crystal; case; theory; remark; electronic free energy relative to AbA BcB stacking at a hole density of 3×10¹³ cm⁻² [meV per unit cell]; electronic free energy relative to AbA BcB stacking at a hole density of 1×10¹³ cm⁻² [meV per unit cell]; electronic free energy relative to AbA BcB stacking at a hole density of 0.3×10¹³ cm⁻² [meV per unit cell]; electronic free energy relative to AbA BcB stacking with no carriers [meV per unit cell]; electronic free energy with respect to AbA BcB stacking under electron doping of 0.3×10¹³ cm⁻² [meV per unit cell]; electronic free energy with respect to AbA BcB stacking under electron doping of 1×10¹³ cm⁻² [meV per unit cell]
R-stacked bilayer WS2 halfway between the AbA BcB and AbA CaC stackings; stacking read from the bottom up, capitals denote anions, electrostatically doped in a symmetric double-gate geometry, carrier temperature 300 K, ions clamped; r²SCAN+rVV10; not checked against measurements; 14.58; 14.12; 13.90; 13.79; 13.81; 13.81
a parallel bilayer of MoS2 midway between AbA BcB and AbA CaC stacking; sites lettered from the bottom, anions in capitals, doped by two symmetric gates, carriers at 300 K, atoms held fixed; rev-vdW-DF2 with spin-orbit coupling; not checked against measurements; 17.36; 16.68; 16.37; 16.23; 16.24; 16.26
parallel bilayer of H-MoTe2 midway between AbA BcB and AbA CaC stacking; stacking read from the bottom up, capitals denote anions, electrostatically doped in a symmetric double-gate geometry, carrier temperature 300 K, ions clamped; rev-vdW-DF2 with spin-orbit coupling; not checked against measurements; 22.66; 22.72; 22.68; 22.64; 22.65; 22.64
AbA-CaC stacking configuration of an R-type WS2-on-MoS2 bilayer; bottom-up stacking notation, uppercase anions, strained into a commensurate 1×1 cell, clamped-ion calculation with symmetric dual-gate doping and 300 K carriers; rev-vdW-DF2; not checked against measurements; -0.78; -0.91; -0.97; -0.99; -0.85; -0.56
R-stacked bilayer MoSe2 halfway between the AbA BcB and AbA CaC stackings; stacking read from the bottom up, capitals denote anions, electrostatically doped in a symmetric double-gate geometry, carrier temperature 300 K, ions clamped; r²SCAN+rVV10; not checked against measurements; 16.21; 15.57; 15.27; 15.14; 15.15; 15.17